Calculated properties

Ag9Bi2Y in No. 12 by HSE06 hybrid DFT → near-Fermi-level density of states (DOS, window half-width ≈ 0.4 eV) 0.375 states/eV per atom